{"formula": "MnSn", "sg": "P2_13", "case": "in the unit cell of MnGe", "xc": "PET-OMat-S (machine-learned potential)", "remark": "without LO-TO splitting", "ω_max(Γ) [cm-1]": 352}
{"formula": "SrZn2GaSi", "sg": "I4mm", "case": "uniaxial [100] strain of +1.6%", "xc": "MACE-MPA-0 (machine-learned potential)", "remark": "without LO-TO splitting", "ω_max(Γ) [cm-1]": 292}